First-principles data

formula	symmetry	case	theory	remark	result
CoNbGe	Pnma	(001) slab, thickness t = 10.6 Å	DFT (r2SCAN)	-	surface formation energy 2.89 J m-2
Sc3GeS2	P-3m1	-	SOGGA	-	density of states within about 0.4 eV of the Fermi energy 0.446 states/eV per atom
TaAu4	C2/m	neutral H interstitial, 30-atom cell	DFT (PBEsol)	-	density of states within about 0.4 eV of the Fermi energy 0.593 states/eV per atom
Pb4SnS4Se	C2	In substituting for Sn, 1 in 5	hybrid DFT (HSE06)	doubtful: the cells may differ in a second way, such as a distortion that only some of them made, so their differences needn't come from the stated change	calculated largest energy gap near the Fermi level 0.759 eV
Sn4AuPd3Ba2	P-4m2	Pd_i^{0} center, 30-atom supercell, elemental reference states	optB88-vdW	doubtful: it includes the strain energy of another functional's geometry	E_form 0.55 eV
K2SCl4Br2	I4/m	-	DFT (PBEsol)	-	Debye temperature ΘD from the average sound velocity 170.1 K
BiSc2NaO6	R3	-	DD-r2SCANH	doubtful	calculated largest energy gap near the Fermi level 4.079 eV
SnCu3	I4/mmm	Va_Cu^{0} center (site 1 of 2), calculated in a cell of 32 atoms	hybrid DFT (HSE06)	-	density of states within about 0.4 eV of the Fermi energy 0.198 states/eV per atom